rhombohedral Y$_2$CS (space group R-3m), neutral $\mathrm{V_{S}}$, 28-atom host supercell, chemical potentials taken from the elemental phases; r2SCAN+rVV10; formation enthalpy 5.18 eV
(100)-oriented tetragonal SnPtRuSc surface (space group I-4m2), thickness t = 6.4 Å; HSE; computed E$_{gap}$ 0.00 eV
Ta3Mo2Rh (space group Cmmm); HSE (remark: doubtful: it includes the strain energy of another functional's geometry); heat of formation -0.42 eV atom⁻¹
(110)-oriented cubic GaNiPdTi surface (space group F-43m), thickness t = 8.5 Å; r2SCAN+rVV10; density of electronic states g(E) within roughly 0.2 eV on either side of the Fermi level 0.675 states/eV per atom
monoclinic Al$_6$NiTi (space group C2); BLYP (remark: doubtful: it includes the strain energy of another functional's geometry); heat of formation -0.29 eV atom⁻¹
(110)-oriented monoclinic La$_3$NOS$_2$ surface (space group C2/m), thickness t = 7.8 Å; N12 (remark: doubtful: it includes the strain energy of another functional's geometry); surface energy σ 0.91 J/m^2
(11-20)-oriented hexagonal Ti$_4$SiC$_2$S surface (space group P-6m2), thickness t = 7.7 Å; HSE; density of electronic states g(E) within roughly 0.2 eV on either side of the Fermi level 0.371 states/eV per atom
trigonal Sn$_2$AuNi$_2$ (space group P3m1); SevenNet-0 (machine-learned potential); bulk modulus K 119 GPa
orthorhombic BiNi (space group Cmcm), $\mathrm{Al_{Ni}}$, 1 of 12 replaced; BEEF-vdW; density of electronic states g(E) within roughly 0.4 eV on either side of the Fermi level 0.631 states/eV per atom
La8Bi3Te4Se (space group R-3m), W substituting for Bi, 1 in 6; PET-OMat-S (machine-learned potential); substitutional energy 4.68 eV
NbTi$_2$Ge$_6$, (001)-oriented film, thickness ≈ 14 Å, indexed as {0001} in the underlying hexagonal cell, Hf substituted for the outermost Ti; optB88-vdW; density of electronic states g(E) within roughly 0.2 eV on either side of the Fermi level 0.538 states/eV per atom
Ti2AgAl3 (space group Cmmm), (010) surface, 12.4 Å film; GGA-PBEsol; density of electronic states g(E) within roughly 0.2 eV on either side of the Fermi level 0.732 states/eV per atom
GaAlIn3BP6 (space group Cm); AK13; electron effective mass 0.49 mₑ
orthorhombic BaTeS$_3$ (space group Pnma); SCAN+rVV10; computed largest gap near E$_F$ 2.076 eV; computed energy gap between occupied and unoccupied states 2.076 eV
(111)-oriented L12 Al$_3$Ti surface, thickness t = 4.6 Å; PET-OMat-S (machine-learned potential); surface energy σ 1.19 J/m^2
(010)-oriented monoclinic TlThTe$_2$Br surface (space group P2$_1$/m), thickness t = 8.9 Å; GGA-PBEsol; electron affinity 3.76 eV
(10-10)-oriented trigonal Co$_3$Fe$_2$Ge surface (space group P-3m1), thickness t = 3.4 Å; PBEsol+SOC; work function 4.14 eV
(010)-oriented monoclinic SnIn$_2$Au$_3$ surface (space group P2$_1$/m), thickness t = 7.7 Å; rev-vdW-DF2 (remark: doubtful: it includes the strain energy of another functional's geometry); surface energy σ 0.71 J/m^2
(010)-oriented monoclinic Cu$_5$Sb surface (space group C2/m), thickness t = 5.6 Å; LDA; density of electronic states g(E) within roughly 0.2 eV on either side of the Fermi level 0.313 states/eV per atom
tetragonal AlHg$_2$AgS$_4$ (space group I-42m); r²SCAN; lattice constant a 5.836 angstrom; unit-cell edge length c 11.06 angstrom
Ta4GaGeC2 (space group P-6m2), V substituting for Ta (site 2 of 2), 1 in 16; LDA; density of electronic states g(E) within roughly 0.4 eV on either side of the Fermi level 0.421 states/eV per atom
La4FeCo3Sn4N4 (space group I-42m); MACE-MPA-0 (machine-learned potential); transverse wave speed c$_T$ in a polycrystalline solid 1.602 km s⁻¹; Θ$_D$ (elastic) 206.0 K
AgBiF4 (space group P4/mmm), (101) surface, 13.0 Å film; optB86b-vdW (remark: doubtful: it includes the strain energy of another functional's geometry); surface energy σ 0.44 J/m^2
orthorhombic Cr$_3$MoV$_4$ (space group Pmmm), neutral $\mathrm{Vac_{Cr}}$ (14-fold site), 32-site supercell; r²SCAN; average outward displacement of the defect's nearest neighbors -0.008 angstrom; maximum host-atom displacement 0.050 angstrom